Simulation summary

## TiAg3Te4 (P-43m, No. 215)
MACE-MPA-0 (machine-learned potential) results
remark: without LO-TO splitting
top zone-centre optical mode: 225 1/cm

## TiV3NiZn (I4/mmm)
hybrid DFT (HSE06) results
density of states N(E) averaged over approximately EF ± 0.4 eV: 0.607 states/eV per atom

## CdHg2S3 (P1, No. 1)
r2SCAN+D3(BJ) results
cell volume per atom: 22.7 Å^3/atom

## TiTaNbRh (F-43m), on the lattice of TiTaMoRh
DFT (r2SCAN) results
remark: doubtful
mean magnitude of the group velocity on the Fermi surface: 3.141 10⁵ m/s

## TaZrC (P3m1)
WC results
density of states N(E) averaged over approximately EF ± 0.2 eV: 1.006 states/eV per atom
mean magnitude of the group velocity on the Fermi surface: 2.773 10⁵ m/s

## TiSiC2 (P3m1, No. 156)
DD-r2SCANH results
calculated lowest direct bandgap: 1.564 eV

## Mg3Pd2CuGa3 (P-62m, No. 189)
DFT-PBEsol results
formation energy from the elements: -0.46 eV per atom

## half-Heusler NbRuSb (F-43m, No. 216)
OFR2 results
formation energy from the elements: -0.47 eV per atom

## Fe2Co (I4/mmm, No. 139)
MACE-MPA-0 (machine-learned potential) results
cell volume per atom: 11.7 Å^3/atom

## Gd3KNa2S6 (C2/m, No. 12)
hybrid DFT (HSE06) results
remark: without LO-TO splitting
top zone-centre optical mode: 272 1/cm

## Rh4Ni (I4/m, No. 87), external pressure of 10 GPa
hybrid DFT (HSE06) results
calculated E_gap: 0.00 eV

## L10 NiFe, -3% [100] uniaxial strain
DFT (LDA) results
calculated E_gap: 0.00 eV